Crystal; Case; Theory; Remark; Result
HF-induced Si-Cl cleavage in Si(SiH₃)₃-Cl (halogen-etched Si cluster model, aqueous); 1 further explicit water, etchant at 1 mol/L, associative path; LC-ωPBE-D3(BJ)/SMD//B3LYP-D4; this method missed its lab check; "Gibbs energy barrier at 25 °C (largest rise from the reactants or any minimum reached first) 51.8 kJ/mol; log10 of the Eyring rate per bond in s⁻¹ (25 °C, 1 mol/L of etchant) 3.7"
the aqueous cleavage of the Si-O bond of Si(OSiH3)(OH)2-OSiH3 (a cluster model of SiO2) by H3PO4 with H3O⁺; 3 further explicit waters, etchant at 1 mol/L, its parts already together, an alternative to the lowest path found, associative path; ωB97M-V/C-PCM//B3LYP-D4; this method missed its lab check; Gibbs energy barrier at 25 °C (largest rise from the reactants or any minimum reached first) 85.6 kJ/mol
aqueous cleavage of the Si-Ge bond of Si(OH)-Ge at a corner of a ten-atom cage cut from silicon and capped with H, as on a (111) face, with Si elsewhere (a cluster model of SiGe) by HF; 3 extra explicit H2O, [etchant] = 1 M, associative pathway; r2SCAN-D4/SMD//B3LYP-D4; "this method missed its lab check; rough, as its top isn't a saddle; ωB97M-V's barriers for Ge and SiGe are far above those from measured etch rates"; "Gibbs energy barrier at 25 °C (largest rise from the reactants or any minimum reached first) 62.6 kJ/mol; log10 of the Eyring rate per bond in s⁻¹ (25 °C, 1 mol/L of etchant) 1.8"
H₂O₂-mediated In–O bond scission in the In₂O₃ model cluster In(OH)F(H₂O)-OIn(OH)₂(H₂O) in water without cleavage of the etchant's O–O bond; 1 M etchant, 3 more waters treated explicitly, bond from the metal to the incoming group forms first; ωB97M-V/SMD//B3LYP-D4; "this method missed its lab check; the metal has fewer neighbors than in many solids, so may react far more easily than its film; the metal may hold too few waters; ωB97M-V's barriers on metals are below measured ones; forms with a further bridge, which can be much lower, were left out"; "Gibbs energy barrier at 25 °C (largest rise from the reactants or any minimum reached first, even off the path) 48.4 kJ/mol; log10 of the Eyring rate per bond in s⁻¹ (25 °C, 1 mol/L of etchant) 4.3"
aqueous cleavage of the Si-C bond of Si(OH)F2-CH2SiH3 (a cluster model of SiC or SiCO) by HF with H3O⁺; explicit solvation by 3 extra waters, 1 molar etchant in preassociated form, associative channel, distinct from the lowest channel identified; ωB97M-V/C-PCM//B3LYP-D4; this method missed its lab check; Gibbs energy barrier at 25 °C (largest rise from the reactants or any minimum reached first) 165.2 kJ/mol
Si-C bond rupture in the SiF₃-CH₂OH model cluster by HF(aq), representing a pristine or plasma-processed low-k film; 3 additional explicit H₂O, etchant at 1 mol L⁻¹, alternative pathway (associative) rather than the lowest found; PBE0-D3(BJ)/SMD//B3LYP-D4; this method missed its lab check; Gibbs energy barrier at 25 °C (largest rise from the reactants or any minimum reached first) 125.5 kJ/mol
low-k OSG hydrolysis in water with H₃PO₄ assisting (cluster Si(CH₃)₂(OH)-OH, Si-O bond broken); 3 additional explicit water molecules, 1 M etchant, direct pathway without adduct formation; ωB97M-V/C-PCM//B3LYP-D4; this method missed its lab check; "Gibbs energy barrier at 25 °C (largest rise from the reactants or any minimum reached first) 86.3 kJ/mol; log10 of the Eyring rate per bond in s⁻¹ (25 °C, 1 mol/L of etchant) -2.3"
aqueous cleavage of the Ge-Ge bond of GeH3-GeH3 (a cluster model of germanium) by NH2O⁻; 3 additional explicit water molecules, 1 M etchant, direct pathway without adduct formation; PBE0-D3(BJ)/SMD//B3LYP-D4; "this method missed its lab check; ωB97M-V's barriers for Ge and SiGe are far above those from measured etch rates"; "Gibbs energy barrier at 25 °C (largest rise from the reactants or any minimum reached first) 119.4 kJ/mol; log10 of the Eyring rate per bond in s⁻¹ (25 °C, 1 mol/L of etchant) -8.1"
aqueous reaction of water with the InN model cluster InCl₂(H₂O)-NHIn(OH)₂(H₂O) that breaks the In–N bond; hydrolyzed in pure water, 3 more waters included explicitly; PBE0-D3(BJ)/SMD//B3LYP-D4; "this method missed its lab check; the metal has fewer neighbors than in many solids, so may react far more easily than its film; the metal may hold too few waters; ωB97M-V's barriers on metals are below measured ones; forms with a further bridge, which can be much lower, were left out"; "Gibbs energy barrier at 25 °C (largest rise from the reactants or any minimum reached first) 65.6 kJ/mol; log10 of the Eyring rate per bond in s⁻¹ (25 °C, in pure water) 1.3"
aqueous Si-N bond scission in Si(SiH₃)₂(NH₂)-NHSiH₃, a silicon-rich nitride cluster, by the HF₂⁻ anion; 3 additional explicit H₂O, etchant at 1 mol L⁻¹, alternative pathway (associative) rather than the lowest found; ωB97M-V/C-PCM//B3LYP-D4; "this method missed its lab check; ωB97M-V's Si-N barriers are far below those from measured etch rates"; Gibbs energy barrier at 25 °C (largest rise from the reactants or any minimum reached first) 52.1 kJ/mol
aqueous cleavage of the Si-O bond of Si(OSi(OH)3)2(OH)-OSi(OH)3 (a cluster model of SiO2) by water (helped by H3PO4); 3 extra explicit H2O, [etchant] = 1 M, associative pathway; ωB97M-V/C-PCM//B3LYP-D4; this method missed its lab check; "Gibbs energy barrier at 25 °C (largest rise from the reactants or any minimum reached first) 83.1 kJ/mol; log10 of the Eyring rate per bond in s⁻¹ (25 °C, 1 mol/L of etchant) -1.8"
the aqueous oxidation of the Ge-Ge bond of Ge(GeH3)2(OH)-GeH3 (a cluster model of germanium) by peracetic acid with HF; 3 further explicit waters, etchant at 1 mol/L, its parts already together, multistep oxidation; LC-ωPBE-D3(BJ)/SMD//B3LYP-D4; "this method missed its lab check; ωB97M-V's barriers for Ge and SiGe are far above those from measured etch rates"; "Gibbs energy barrier at 25 °C (largest rise from the reactants or any minimum reached first) 123.0 kJ/mol; log10 of the Eyring rate per bond in s⁻¹ (25 °C, 1 mol/L of preassociated etchant) -8.8"
Si-C bond breaking by HF in the water-solvated Si(CH₃)(OH)₂-CH₃ cluster model of a low-permittivity organosilicate; 3 further explicit waters, etchant at 1 mol/L, a second alternative to the lowest path found, direct path with no adduct; DLPNO-CCSD(T)/CBS//B3LYP-D4 plus ωB97M-V/SMD solvation; this method missed its lab check; Gibbs energy barrier at 25 °C (largest rise from the reactants or any minimum reached first) 183.6 kJ/mol
the aqueous cleavage of the Si-N bond of Si(NH2)2(OH)-NH2 (a cluster model of silicon nitride) by HF with H3PO4; 3 further explicit waters, etchant at 1 mol/L, its parts already together, associative path; ωB97M-V/SMD//B3LYP-D4; "this method missed its lab check; ωB97M-V's Si-N barriers are far below those from measured etch rates"; "Gibbs energy barrier at 25 °C (largest rise from the reactants or any minimum reached first, even off the path) 43.0 kJ/mol; log10 of the Eyring rate per bond in s⁻¹ (25 °C, 1 mol/L of preassociated etchant) 5.3"
OH⁻-induced rupture of the Ge–Ge bond in the model germanium cluster GeH₂(OH)-GeH₃ in water with N(CH₃)₄⁺ present; extra explicit H2O: 3, etchant: 1 mol/L, preassociated, mechanism: associative; ωB97M-V/C-PCM//B3LYP-D4; "this method missed its lab check; ωB97M-V's barriers for Ge and SiGe are far above those from measured etch rates"; "Gibbs energy barrier at 25 °C (largest rise from the reactants or any minimum reached first) 53.2 kJ/mol; log10 of the Eyring rate per bond in s⁻¹ (25 °C, 1 mol/L of preassociated etchant) 3.5"
cleavage of the W–O bond by H₃PO₄ in water for the WO₂(OH)-OWO₂OH cluster model of WO₃; 1 M etchant, 4 more waters treated explicitly, bond from the metal to the incoming group forms first; LC-ωPBE-D3(BJ)/SMD//B3LYP-D4; "this method missed its lab check; B3LYP-D4 and ωB97M-V disagree, so the saddle may be misplaced; the metal has fewer neighbors than in many solids, so may react far more easily than its film; the metal may hold too few waters; ωB97M-V's barriers on metals are below measured ones; forms with a further bridge, which can be much lower, were left out"; "Gibbs energy barrier at 25 °C (largest rise from the reactants or any minimum reached first) 44.3 kJ/mol; log10 of the Eyring rate per bond in s⁻¹ (25 °C, 1 mol/L of etchant) 5.0"
cleavage of the Al–As bond by HBr in water for the Al(OH)₂(H₂O)-AsH₂ cluster model of AlAs; extra explicit H2O: 3, etchant: 1 M and pre-associated, path: alternative to the lowest found, first step: metal binds the incoming group; ωB97M-V/SMD//B3LYP-D4; "this method missed its lab check; the metal has fewer neighbors than in many solids, so may react far more easily than its film; the metal may hold too few waters; ωB97M-V's barriers on metals are below measured ones"; Gibbs energy barrier at 25 °C (largest rise from the reactants or any minimum reached first) 52.3 kJ/mol
aqueous cleavage of the Si-Si bond of SiF3-SiH2PH2 (a cluster model of phosphorus-doped silicon) by HF; 3 extra explicit H2O, [etchant] = 1 M, associative pathway; LC-ωPBE-D3(BJ)/SMD//B3LYP-D4; this method missed its lab check; "Gibbs energy barrier at 25 °C (largest rise from the reactants or any minimum reached first) 120.1 kJ/mol; log10 of the Eyring rate per bond in s⁻¹ (25 °C, 1 mol/L of etchant) -8.3"
Si–C bond cleavage in the low-k organosilicate cluster model Si(OH)₂F–CH₃ by OH⁻ with N(CH₃)₄⁺ in aqueous solution; extra explicit H2O: 3, etchant: 1 mol/L, preassociated, mechanism: associative; r2SCAN-D4/SMD//B3LYP-D4; "this method missed its lab check; B3LYP-D4 and ωB97M-V disagree, so the saddle may be misplaced"; "Gibbs energy barrier at 25 °C (largest rise from the reactants or any minimum reached first) 127.7 kJ/mol; log10 of the Eyring rate per bond in s⁻¹ (25 °C, 1 mol/L of preassociated etchant) -9.6"
the aqueous cleavage of the Si-C bond of SiF3-CH=CH2 (a cluster model of a low-k film, as made or after a plasma) by OH⁻; 3 further explicit waters, etchant at 1 mol/L, an alternative to the lowest path found, associative path; ωB97M-V/C-PCM//B3LYP-D4; "this method missed its lab check; rough, as a constrained structure stands in for a saddle"; Gibbs energy barrier at 25 °C (largest rise from the reactants or any minimum reached first) 124.2 kJ/mol
aqueous cleavage of the Hf-N bond of Hf(NH2)3-NHHf(NH2)3 (a cluster model of a nitrogen-rich nitride of Hf) by F⁻; 3 addl. explicit H2O, 1 M etchant, alt. path (not lowest found), ligand association at the metal first; LC-ωPBE-D3(BJ)/SMD//B3LYP-D4; "this method missed its lab check; rough, as a constrained structure stands in for a saddle; the metal has fewer neighbors than in many solids, so may react far more easily than its film; the metal may hold too few waters; ωB97M-V's barriers on metals are below measured ones; forms with a further bridge, which can be much lower, were left out"; Gibbs energy barrier at 25 °C (largest rise from the reactants or any minimum reached first) 67.8 kJ/mol
cleavage of the Si-H bond of Si(CH₃)₃-H (a cluster model of hydrogen-rich SiC or SiCO) by HF₂⁻ in aqueous solution; 3 additional explicit water molecules, 1 M etchant, direct pathway without adduct formation; r2SCAN-D4/SMD//B3LYP-D4; this method missed its lab check; "Gibbs energy barrier at 25 °C (largest rise from the reactants or any minimum reached first) 88.3 kJ/mol; log10 of the Eyring rate per bond in s⁻¹ (25 °C, 1 mol/L of etchant) -2.7"
cleavage of the Hf–O bond by H₃PO₄ in water for the Hf(OH)₃-OHf(OH)₃ cluster model of HfO₂; 1 extra explicit water, etchant concentration 1 mol dm⁻³, route on which the metal binds the new group first; r2SCAN-D4/SMD//B3LYP-D4; "this method missed its lab check; the metal has fewer neighbors than in many solids, so may react far more easily than its film; the metal may hold too few waters; ωB97M-V's barriers on metals are below measured ones; forms with a further bridge, which can be much lower, were left out"; "Gibbs energy barrier at 25 °C (largest rise from the reactants or any minimum reached first, even off the path) 53.2 kJ/mol; log10 of the Eyring rate per bond in s⁻¹ (25 °C, 1 mol/L of etchant) 3.5"
cleavage of the Zn–O bond of the Zn(OH)(H₂O)₂–OZn(OH)(H₂O)₂ cluster by HCl in aqueous solution (model of In, Ga, Zn or Sn oxide, e.g. IGZO or ITO); explicit solvation by 3 extra waters, 1 molar etchant in preassociated form, bond from metal to entering group formed first; ωB97M-V/C-PCM//B3LYP-D4; "this method missed its lab check; the metal has fewer neighbors than in many solids, so may react far more easily than its film; the metal may hold too few waters; ωB97M-V's barriers on metals are below measured ones; forms with a further bridge, which can be much lower, were left out"; "Gibbs energy barrier at 25 °C (largest rise from the reactants or any minimum reached first) 42.4 kJ/mol; log10 of the Eyring rate per bond in s⁻¹ (25 °C, 1 mol/L of preassociated etchant) 5.4"